According to scalar-relativistic ωB97M-V, a single gas-phase pair of neutral Ca and Cu atoms (lowest-energy state found, with respect to the isolated atoms) (remark: not checked against measurements) has an interaction potential at an internuclear distance of 0.2 Å of 10788.3 eV, an interaction potential at an internuclear distance of 0.25 Å of 6604.2 eV, an interaction potential at an internuclear distance of 0.3 Å of 4239.7 eV, an interaction potential at an internuclear distance of 0.35 Å of 2862.2 eV, an interaction potential at an internuclear distance of 0.4 Å of 2026.0 eV and an interaction potential at an internuclear distance of 0.45 Å of 1482.7 eV.
According to rev-vdW-DF2, one fluorine atom incorporated in gamma-phase TiAl at the aluminum lattice site 2.7 Å below the (110) surface terminated by aluminum ((hkl) based on the 4-atom cell, F displaced from the site after relaxation) has a vertical position of F above the clean surface's outermost atoms of -2.74 Å, a Δr(F) relative to the lattice site of 1.30 Å, a shortest F–Ti distance of 2.14 Å, a net Bader charge of F of -0.86 e and a maximum relaxation distance of any host atom of 0.10 Å.
According to r²SCAN on PBEsol geometries, Mo₅₀Al₅₀ in amorphous form (quenched from the melt) (remark: a learned potential made the glass) has a g(EF) of 0.53 states/(eV atom).
According to harmonic transition-state theory on optB88-vdW//rev-vdW-DF2, *AlClI₃ → *AlClI₂ + *I on Al₃Ti(110) (Al-terminated) (remark: the same calculation in rev-vdW-DF2 missed its lab check on barriers; a bond is so stretched that an adsorbate may be little more than its pieces; further bonds break past the saddle) has a 200 °C forward rate constant, log10(k/s⁻¹) of 12.1, a 300 °C forward rate constant, log10(k/s⁻¹) of 12.2 and a 400 °C forward rate constant, log10(k/s⁻¹) of 12.2.
According to r²SCAN molecular dynamics, the recoil ejection of N from the surface of uncovered TiN(100) substrate (kick 50° from the outward normal at a random open azimuth to the N atom, which has 5 N-Ti bonds to the surface and is outermost, 0.71 nm² cell at 0 K, one trajectory after a recoil of 12.61 eV) has a rise in potential energy 6.34 fs into the simulation of 2.23 eV, a rise in potential energy 12.65 fs into the simulation of 3.76 eV, a rise in potential energy 18.67 fs into the simulation of 5.05 eV, a rise in potential energy 26.6 fs into the simulation of 7.02 eV, a rise in potential energy 37.5 fs into the simulation of 8.37 eV and a rise in potential energy 51.65 fs into the simulation of 8.70 eV.
According to r²SCAN-D4//ωB97X-D3(BJ), the electron-induced loss of a singly charged hydrogen cation from gas-phase SnH₃(SiH₃) leaving neutral SnH₂(SiH₃) and 2 free electrons (remark: not checked against measurements) has a reaction threshold energy from thermochemistry at 0 K of 16.63 eV.
At the r²SCAN level, a Zn atom (bonded to 4 O; 3.20 Å from the defect) at an O vacancy holding one H (charge -1; as H on metal; the missing O was bonded to 1 In and 3 Zn; nearest metals Zn at 1.7 Å, In at 2.0 Å, Zn at 2.3 Å, Zn at 3.1 Å and Zn at 3.2 Å) in amorphous InGaZnO4 of low density (4.75 g/cm³) (remark: such values missed their lab check; a learned potential made the glass; it may ionize in a larger cell; metals trap two of the electrons, and in HSE06 such forms are almost never as stable as charge +1) shows a C_Q (e²qQ/h) of ⁶⁷Zn of 13.6 MHz and a quadrupolar asymmetry of 0.74.
At the B2GP-PLYP-D3(BJ)//ωB97X-D3(BJ) level, the electron-induced ion-pair dissociation of gaseous AlH₂(NiPr₂) into the AlH₂⁻ anion and a rearranged NiPr₂⁺ cation (remark: not checked against measurements) shows a reaction threshold energy from thermochemistry at 0 K of 8.12 eV.
According to transition-state theory on r²SCAN+rVV10, tetrakis(dimethylamido)hafnium adsorbed on a full inhibitor layer of butylphosphonic acid (bound by BuPO3H2 + OH* → PC4H10O3* + H2O; 0.7 per nm²) on amorphous SiO₂ with a methylated surface, used as a model of SiOCH, having 2.8 Si-CH₃ and 1.4 OH per square nanometer (supercell area 1.45 nm², p_gas = 10 Pa) (remark: not checked against measurements; one patch of a glass that a learned potential made; the slab may have a lower form; with estimated vibrations) has a log10 of the equilibrium fractional coverage by the intact molecule at 250 °C, ignoring reactions of -8.5.
According to r²SCAN+rVV10, yttrium-substituted ZrO₂ in the ferroelectric o-phase (Pca21) with a cation doping level of 6.25%, a compensating vacancy concentration of 1.56% of O sites and sequential dopant filling of adjacent (001) cation layers (mechanically free Zr₃₀Y₂O₆₃ cell, single-domain switching, spacer layers turning polar and polar layers nonpolar) (remark: this method missed its lab check; real films switch at far lower fields) has an intrinsic Ec from the steepest slope of the path (forward) of 6.3 MV/cm and an intrinsic coercive field from the maximum slope of the switching path, backward of 5.7 MV/cm.
At the ωB97M-V/SMD//B3LYP-D4 level, the first transition state for cleavage of the In–P bond in the InP cluster model In(OH)₂(H₂O)-PH₂ by OH⁻ in aqueous solution (3 further explicit waters, etchant at 1 mol/L, hydrolysis; at this point: In-O forms and In-P breaks) shows an In–P(leaving group) Wiberg bond index of 0.13, a partial charge on the central In from IAO population analysis of 1.56 e, an IAO charge on the leaving P of -0.65 e and a Wiberg index for the partially formed In-O bond of 0.32.
At the r²SCAN level, an In atom (bonded to 6 O; 2.94 Å from the defect) at interstitial H (charge -1; as H on metal; nearest metals Zn at 1.6 Å, Zn at 1.7 Å, Zn at 2.9 Å, In at 2.9 Å and Ga at 3.0 Å) in amorphous 5:1:3 indium-gallium-zinc oxide (remark: such values missed their lab check, which had only other elements; a learned potential made the glass; usually not the lowest form at this charge) shows a ¹¹⁵In quadrupolar coupling constant C_Q of 190 MHz and a quadrupolar asymmetry of 0.52.